DFT results

| compound | space group | case | theory | result | expt. |
|---|---|---|---|---|---|
| beryllium monoxide | F4̄3m | +2% biaxial strain in (110), no Poisson relaxation | DFT-HSE06 | computed lowest direct band-gap energy E_dir 8.960 eV | unstrained BeO (P63mc): band gap 10.6 eV |
| ScIn2N3 | P-3m1 | -1.5% biaxial strain in the (0001) plane, other dimensions held | PET-OMat-S+D3(BJ) (machine-learned potential) | strain energy per atom 8.115 meV atom⁻¹; average in-plane normal stress (+ tensile, − compressive) -7.330 GPa | - |